We ran GGA-PBEsol on Zr₂TiNbGe₂ (P4̄m2) and found that its volume per atom is 17.9 A^3/atom. We ran GGA-PBEsol on ScS (P6₃/mmc) and found that its min. optical phonon freq. at Γ (imag. as negative) is 211.3 1/cm.